Within r2SCAN+rVV10, monoclinic Cs3C14 [#12] is found to have a calculated Eg of 0.00 eV. La2Zr2O5SeS [Cmcm] was studied in HSE06, where its calculated Eg equals 2.94 eV.